Simulation summary

Task: estimate the r2SCAN+rVV10 result for a surface Mg atom (bonded to 5 O, and to Cl of the adsorbate; level with the adsorbate-free surface's top heavy atom; one of 2 alike) beside intact adsorbed AlCl3 on bare, unpassivated (100) MgO (coverage 0.71 per nm²).
Answer: minimum Mg–O bond length 2.02 Å, distance from Mg to its farthest bonded O neighbor 2.26 Å and bond length between surface Mg and adsorbate Cl 2.67 Å